Formula & Case & Theory & Remark & Stable charge across the gap of monoclinic HfO2 [e] \\
\hline
O vacancy with added F near the interface of monoclinic HfO2(001) on amorphous SiO2 & within monoclinic HfO2, 2.5 Å away from interface no. 1 & HSE06 & one site in one model; shallow levels aren't counted & 1 \\